| Crystal | Symmetry | Functional | Result |
|---|---|---|---|
| ScNi2Si2 | I4/mmm | r2SCAN | α$_{sol}$ (flat surface) 42 %; negative of the ratio of the real to the imaginary part of the permittivity at 633 nm 0.08; reflectance R at λ = 633 nm 48 %; 633 nm reflectivity contrast between light polarizations 11 points; ratio of the two largest principal plasma energies (smaller/larger) 0.72 |
| LiGe2N3 | Imm2 | an independent-particle absorption spectrum (r²SCAN+rVV10, shifted to HSE06's gap) | Δn(589 nm) 0.016; n(589 nm) 2.20; calculated optical absorption edge minus bandgap 0.30 eV |
| Ac1 Se2 Tl1 | I4$_{1}$/amd | HSE06 | calculated E$_{gap}$ 1.84 eV |
| Li2 N1 O2 P1 | Cmc2$_{1}$ | r2SCAN | net spin moment 0.00 μB per atom |